## cubic silicon carbide (SiC) [No. 216], Sn_Si at the ESF on the (111) plane, charge state 0
PBEsol on r²SCAN geometries results
remark: not checked against measurements
segregation energy at the site closest to the fault plane (negative = bound): 0.014 eV
E_seg at the most stable site near the fault, negative for binding: -0.037 eV